Simulation summary

With r²SCAN, we obtain for W5Si2 in Cmmm a net spin moment of 0.0 Bohr magnetons per atom. With r²SCAN, we obtain for MgRu2O6 in P42/mnm a shear modulus μ of 86 GPa and an elastic modulus (E) of 226 GPa. Calculations on Cu3MgRh2O6 in C2/m with r²SCAN (remark: the magnetic order is undecided) yield a highest magnetic moment on any atom of 0.11 μB, a μ0M of 0.06 T, an absolute value of the spin polarization at EF of 45 % and an energy change from FM to the most stable non-FM ordering of 1 meV per magnetic atom. Calculations on the (104) tetragonal Ta3 W1 surface in P4/nmm with r²SCAN yield an electron work function of 4.9 eV. With r²SCAN, we obtain for hexagonal Al3 Ni2 Pa1 in P6/mmm an E_f of -0.6 eV atom⁻¹. Calculations on tetragonal Fe1 Li1 Mg1 Ni1 O4 in I-4m2 with r²SCAN+U yield an average volume per atom of 9 Å³ per atom. With r²SCAN+U, we obtain for the (100) orthorhombic Cu1 Lu1 O3 surface in Cmc21 a specific surface energy of 1.0 J/m2. Calculations on SrCu2F6 in Pnma with r²SCAN yield an E_f of -2.6 eV atom⁻¹. With r²SCAN+U, we obtain for tetragonal Ca2 Cu3 La2 O8 in I4/mmm a crystal density of 5.98 g/cc and an energy relative to the most stable decomposition products of 11 meV/atom. Calculations on VNiSi2 in P21/m with r²SCAN yield a calculated VBM–CBM gap of 0.0 eV. Calculations on trigonal I6 Li2 Tc1 in P-31m with r²SCAN yield a calculated smallest valence-to-conduction band separation at the same k-point of 0.90 eV. With HSE06+D3, we obtain for N3S3Cl3 in P21/m a net spin moment of 0.0 Bohr magnetons per atom. With r²SCAN, we obtain for the (10-1) monoclinic Bi1 K3 O4 surface in P2/c an IP of 4.4 eV. With r²SCAN+rVV10, we obtain for monoclinic As1 Cu1 F5 in P21/m a crystal density of 4.13 g/cc, an energy relative to the most stable decomposition products of 160 meV/atom and an E_coh of 3.61 eV atom⁻¹. With r²SCAN+U, we obtain for monoclinic As2 Co1 O7 Sr1 in P21/c an E_f of -1.9 eV atom⁻¹. Calculations on triclinic Au1 N1 Ni1 O5 in P-1 with r²SCAN+rVV10 yield an E_f of -0.5 eV atom⁻¹. Calculations on rhombohedral Cu1 Fe2 S4 in R3m with r²SCAN yield an E_f of -0.4 eV atom⁻¹. With PBEsol+DMFT at 600 K with a fixed double counting, we obtain for Ca2YFe4Cu2Ge6 in I4/mmm (double counting: fixed, bands: pbesol, kelvin: 600) a relative DMFT spectral weight of the magnetic ions at the poorer gap edge (taken as 0 for no gap or a gap set by a wide band) of 0.00 %. Calculations on MgHfZn2 in Cmcm with r²SCAN yield a net spin moment of 0.0 Bohr magnetons per atom. With HSE06, we obtain for BiS2 in C2/m a calculated smallest valence-to-conduction band separation at the same k-point of 1.91 eV. Calculations on La3ZrN4 in C2/m with r²SCAN yield a net spin moment of 0.0 Bohr magnetons per atom. Calculations on orthorhombic Co2 H1 Hf2 in Cmce with PBEsol (remark: the magnetic order is undecided) yield a highest magnetic moment on any atom of 0.29 μB, a μ0M of 0.00 T, an absolute value of the spin polarization at EF of 0.00 % and an energy change from FM to the most stable non-FM ordering of -1 meV per magnetic atom. Calculations on Mg3B2N4 in P42/nnm with r²SCAN yield an average volume per atom of 15 Å³ per atom. Experiment gives S2 Sn1 (P-3m1) a cohesive energy of 3.49 eV per atom (heats of formation). Experiment gives S2 Sn1 (berndtite, P-3m1) a density of 4.5 g/cm³ (synthetic). With r²SCAN+rVV10, we obtain for hexagonal S2 Sn1 in P63/mmc a crystal density of 4.44 g/cc, an energy relative to the most stable decomposition products of 312 meV/atom and an E_coh of 3.42 eV atom⁻¹.